First-principles data

Within perturbation theory (r²SCAN), CsHgScTe3 (Cmcm) (temperature: 300, bands: hse06, carriers: holes, doping: 19) is found to have an optical dielectric constant (AMSET input) of 7.7.
Within perturbation theory (r²SCAN), Bi4CuGeIr7Te3Se8 (R3) (temperature: 600, bands: hse06, carriers: electrons, doping: 19) is found to have an optical dielectric constant (AMSET input) of 19.8.
In3LaS6 (P2_1/m) was studied in perturbation theory (r²SCAN), where its optical dielectric constant (AMSET input) equals 7.6.
Within perturbation theory (r²SCAN), BaCuScS3 (Cmcm) is found to have an optical dielectric constant (AMSET input) of 6.9.
SnGeSeS (R3m) was studied in perturbation theory (r²SCAN), where its optical dielectric constant (AMSET input) equals 13.9.
Within perturbation theory (r²SCAN), Al2Te5 (I4/m) (temperature: 300, bands: hse06, carriers: electrons, doping: 19) is found to have an optical dielectric constant (AMSET input) of 11.0.
Se2S (C2) (temperature: 600, bands: hse06, carriers: holes, doping: 19) was studied in perturbation theory (r²SCAN), where its optical dielectric constant (AMSET input) equals 8.2.
Within perturbation theory (r²SCAN), Sn3NaCs2Sb3 (P3m1) (temperature: 600, bands: hse06, carriers: electrons, doping: 19) is found to have an optical dielectric constant (AMSET input) of 10.4.
SnPbCaSe3 (P3m1) (temperature: 600, bands: hse06, carriers: electrons, doping: 19) was studied in perturbation theory (r²SCAN), where its optical dielectric constant (AMSET input) equals 11.0.
OsRuZrSi (P4/nmm) (temperature: 300, bands: hse06, carriers: holes, doping: 19) was studied in perturbation theory (r²SCAN), where its optical dielectric constant (AMSET input) equals 25.8.
Within perturbation theory (r²SCAN), Bi2CdYBaLi5Sb2 (P3m1) (temperature: 600, bands: hse06, carriers: electrons, doping: 19) is found to have an optical dielectric constant (AMSET input) of 13.8.
rhombohedral GeSe (R3m) (temperature: 600, bands: hse06, carriers: holes, doping: 19) was studied in perturbation theory (r²SCAN), where its optical dielectric constant (AMSET input) equals 24.9.
AuCdCuSiTe4 (Pc) was studied in perturbation theory (r²SCAN), where its optical dielectric constant (AMSET input) equals 11.2.
Ge2SeS (Pmc21) was studied in perturbation theory (r²SCAN), where its optical dielectric constant (AMSET input) equals 11.8.
beryllium arsenide (P4_2/nmc) (temperature: 900, bands: hse06, carriers: holes, doping: 19) was studied in perturbation theory (r²SCAN), where its optical dielectric constant (AMSET input) equals 9.6.
Cu2HgTiSe4 (P-42m) (temperature: 600, bands: hse06, carriers: holes, doping: 19) was studied in perturbation theory (r²SCAN), where its optical dielectric constant (AMSET input) equals 7.4.
CuLuTe2 (P3m1) (temperature: 900, bands: hse06, carriers: electrons, doping: 19) was studied in perturbation theory (r²SCAN), where its optical dielectric constant (AMSET input) equals 10.5.
Within perturbation theory (r²SCAN), PbIn3Ni4TiZr3Li3 (Cm) (temperature: 300, bands: hse06, carriers: electrons, doping: 19) is found to have an optical dielectric constant (AMSET input) of 23.2.
Within perturbation theory (r²SCAN), Sn3Te2Se (Pnma) (temperature: 900, bands: hse06, carriers: electrons, doping: 19) is found to have an optical dielectric constant (AMSET input) of 15.8.
Ga2ZnGeO6 (R3) (temperature: 300, bands: hse06, carriers: electrons, doping: 19) was studied in perturbation theory (r²SCAN), where its optical dielectric constant (AMSET input) equals 4.1.
ZnCsSb (P6_3/mmc) (temperature: 600, bands: hse06, carriers: holes, doping: 19) was studied in perturbation theory (r²SCAN), where its optical dielectric constant (AMSET input) equals 9.3.
Within perturbation theory (r²SCAN), Sn2GeTe3 (Pnma) is found to have an optical dielectric constant (AMSET input) of 16.2.
ZnMg3O4 (Pm-3m) was studied in perturbation theory (r²SCAN), where its optical dielectric constant (AMSET input) equals 3.4.
Ni3Cd2O8 (C2/m) (temperature: 600, bands: hse06, carriers: holes, doping: 19) was studied in perturbation theory (r²SCAN+U), where its optical dielectric constant (AMSET input) equals 8.6.